We ran PBEsol on HSE06 geometries on a complex of a Fe interstitial defect and a substitutional In impurity (Fe_i–In_Si) in silicon (Si) (charge 0, spin 3/2, about C2v symmetry, nucleus: Si with 3 Si at 2.33 to 2.34 Å, 1 Fe at 2.45 Å and 1 In at 2.62 Å, 2.45 Å from the atom with the most spin, mean of 2 alike) and found that its net spin within the atom's Voronoi cell is 0.120 electrons.